First-principles data

- 3C-SiC (F-43m), H on C's site, charge +1, H relaxed off the site, like an interstitial beside a vacancy, no free-carrier scattering: PBEsol (partly with r2SCAN force constants) + T-matrix and Boltzmann transport (remark: the same calculation in r2SCAN missed its lab check on dopants that give free carriers; the defect's scattering is probably a little low; may not be converged in the phonon mesh; from a small supercell, whose images affect the defect strongly) lattice thermal conductivity at 300 K (1e17 defects/cm³) 480 W/(m K), lattice thermal conductivity at 300 K (1e18 defects/cm³) 458 W/(m K), lattice thermal conductivity at 300 K (1e19 defects/cm³) 350 W/(m K), lattice thermal conductivity at 300 K (1e20 defects/cm³) 171 W/(m K)